First-principles data

With r2SCAN+rVV10, we obtain for Br8LaRbSr2 (P2/m) an atomic volume of 38.6 A^3/atom.

With r2SCAN+U, we obtain for CeU2O7 (C2/m) a b-axis hole effective mass of 2.5 m_e and a m_h* (∥ a) of 6.7 m_e.

Calculations on BaMg2RuGa (P4/mmm) with r2SCAN yield a ρλ figure of merit along the worst transport axis of 27.6 ×10⁻¹⁶ Ω m².

Calculations on ordered Hf0.5Ti1.5BiAs (P3m1) with r2SCAN yield a lightness (L*) of 75, a CIELAB a* of 1, a CIELAB yellow-blue coordinate b* of -5 and a colour coordinate C* (CIELAB) of 5.

Calculations on O14Sr3Te4U (C2/c) with r2SCAN yield a splitting of the top two valence bands of 0.00 eV.

Calculations on FeH6Mg2 (Fm-3m) with r2SCAN yield a 3d orbital population per Fe atom (occupied states) of 7.4, a band center ε_3d − E_VBM of occupied Fe states of -0.92 eV, a 1s orbital population per H atom (occupied states) of 1.4 and a band center ε_1s − E_VBM of occupied H states of -4.05 eV.

With r2SCAN, we obtain for B2Fe5GeSc2 (P4/mbm) an atomic volume of 11.8 A^3/atom.

With r2SCAN, we obtain for LaPd4Si4Y (P4/mmm) a reflectance at 450 nm of 40 %, a reflectance at 550 nm of 46 %, a reflectance at 633 nm of 56 % and a reflectance at 650 nm of 58 %.

Calculations on AgNbO8P2 (C2/m) with r2SCAN+SOC yield a spin splitting of the valence band of 0.00 meV, a VB spin-splitting coefficient α of 0.00 eV Å, a spin splitting of the conduction band of 0.00 meV and a SOC-induced spin-splitting parameter α (conduction band) of 0.00 eV Å.

With r2SCAN, we obtain for CaPd2Sn2 (P4/nmm) an Im ε_inter at ħω = 3 eV of 4.2 and an Im ε_inter at ħω = 5 eV of 6.9.

Calculations on Tl2BiPuS4 (P2/m) with r2SCAN+rVV10 yield a magnetization M of 0.00 μB per atom.

Calculations on FeZnAl2 (P4/mmm) with r2SCAN yield a ⟨ε_2^inter⟩ (800–2500 nm) of 38.

Calculations on AgSiSr2 (R3m) with r2SCAN+rVV10 yield an Im ε_inter at ħω = 3 eV of 4.7 and an Im ε_inter at ħω = 5 eV of 3.8.

With r2SCAN shifted to the HSE06 gap, we obtain for Zn3BeO4 (Pmn21) a n (E ∥ a, λ = 589 nm) of 1.90, a n (E ∥ b, λ = 589 nm) of 1.90 and a RI at 589 nm (along c) of 1.91.

Calculations on Ag3Cl8Zr (C222) with HSE06 yield a calculated band gap of 0.00 eV.

With r2SCAN, we obtain for AuCa2La (Pnma) a site-resolved magnetic moment (La) of 0.05 Bohr magnetons.

Calculations on Cl4PdTl2 (P4/mmm) with HSE06 yield a calculated direct band gap of 2.70 eV, a calculated SOC-corrected band gap of 1.85 eV and a calculated minimum direct band gap with spin-orbit coupling of 2.67 eV.

With r2SCAN+U, we obtain for CaMn2O9P2 (Pnma) a Ca-site V_zz of 2.37 ×10²¹ V/m², a (V_xx − V_yy)/V_zz at the Ca site of 0.35, a modulus of the calcium nuclear quadrupole coupling e²Qq/h of 2.34 MHz and a Ca NQR frequency ν_NQR (highest line) of 0.494 MHz.

Calculations on Au4Ca2Pd3 (Fmmm) with r2SCAN yield a 4d orbital population per Pd atom (occupied states) of 9.5, an occupied Pd 4d band centre relative to E_F of -2.59 eV, a 5d orbital population per Au atom (occupied states) of 9.8 and an occupied Au 5d band centre relative to E_F of -4.26 eV.

With r2SCAN, we obtain for LaSi3Ta (P63/mmc) a shortest Si–Si distance of 2.41 Å, a shortest Ta–Si distance of 2.63 Å and a shortest La–Si distance of 3.13 Å.

With r2SCAN, we obtain for Pd5SbSi (P4/mmm) a spectral width of the indefinite-permittivity range of 0.00 eV and a ⟨ε_2^inter⟩ (800–2500 nm) of 45.

Calculations on GaNbZn2 (P4/mmm) with r2SCAN yield a Fermi-level DOS projected onto Nb 4d orbitals (per eV per Nb atom) of 0.54, a Fermi-level DOS projected onto Zn 3d orbitals (per eV per Zn atom) of 0.010, a Fermi-level DOS projected onto Ga 4s orbitals (per eV per Ga atom) of 0.003 and a Fermi-level DOS projected onto Ga 4p orbitals (per eV per Ga atom) of 0.13.

With r2SCAN, we obtain for Ga6IrY2 (C2/m) a Fermi-level DOS projected onto Y 4d orbitals (per eV per Y atom) of 0.55, a Fermi-level DOS projected onto Ir 5d orbitals (per eV per Ir atom) of 0.70, a Fermi-level DOS projected onto Ga 4s orbitals (per eV per Ga atom) of 0.035 and a Fermi-level DOS projected onto Ga 4p orbitals (per eV per Ga atom) of 0.25.

Calculations on C20H20Br2CuN4O4 (P-1) with r2SCAN+rVV10 yield a calculated direct band gap of 1.45 eV.